Simulation summary

RuFeSr2O6 (C2/m) by HSE06 hybrid DFT -> computed band gap 2.37 eV
SnIn2Sr (P4/mmm) by HSE06 hybrid DFT -> computed band gap 0.00 eV
ZnGdAsO (P4/nmm) by HSE06 hybrid DFT -> computed band gap 1.78 eV
Cs5IBr4 (I4/mmm) by HSE06 hybrid DFT -> computed band gap 4.97 eV